* HfSnS4 in P3m1, Cl substituting for S (site 1 of 4), 1 in 16: HSEsol (remark: doubtful) net spin moment of the cell 0.500 μB, largest spin moment on one atom 0.068 μB
* stishovite (silicon(IV) oxide), N substituting for O, 25% N: GGA-PBEsol net spin moment of the cell 0.974 μB, largest spin moment on one atom 0.689 μB
* BaTiO3 (barium titanium oxide) in Cmm2, orthorhombic, vanadium substituting for Ti, under +3% of biaxial strain in the (110) plane, 1 in 6: GGA-PBE net spin moment of the cell 0.999 μB
* lead tin oxide (PbSnO2) in P4/nmm, tetragonal, N substituting for O (next to 4 Pb), under +1.6% of biaxial strain in the (001) plane, 6.25% N: PBE+D3(BJ) net spin moment of the cell 0.999 μB, largest spin moment on one atom 0.209 μB
* GaGeTe, neutral Ga vacancy in a sheet, 24-atom cell: RPBE (remark: doubtful: the moment doesn't fit the electron count, so bands are partly filled on this k-mesh) net spin moment of the cell 0.778 μB, largest spin moment on one atom 0.196 μB
* titanium(IV) oxide(B), neutral Ti vacancy defect (6-fold site), 36-atom cell: r2SCAN meta-GGA net spin moment of the cell 4 μB, largest spin moment on one atom 0.736 μB
* sodium tantalum niobium oxide (Na2TaNbO6) in R3, rhombohedral, N substituting for O (site 1 of 2), 1 in 18: GGA-PBE net spin moment of the cell 1 μB, largest spin moment on one atom 0.507 μB
* intermetallic TiNbCo4 in F-43m, cubic, Mo substituting for Nb, 1 in 4: GGA-PBE (remark: doubtful) net spin moment of the cell 6.019 μB